Calculated properties

Calculations on Rh_{W} in 2H-tungsten disulfide (P6₃/mmc) with DD-RSH-CAM (remark: a charge may not be stable; a lower state may be missing) yield a lowest value of q among the stable charge states of -2 e.
With hybrid DFT (HSE06), we obtain for Y_{C} in zinc-blende silicon carbide (remark: not checked against measurements) a lowest value of q among the stable charge states of 0.00 e.
With hybrid DFT (HSE06), we obtain for interstitial Ni in wurtzite CdSe (P63mc) (remark: a lower state may be missing; a further charge may be stable; this method missed its lab check) a lowest value of q among the stable charge states of 0.00 e.
With DD-RSH-CAM, we obtain for Ru_{Hf} in ferroelectric orthorhombic hafnium oxide (remark: a further charge may be stable) a lowest value of q among the stable charge states of -4 e.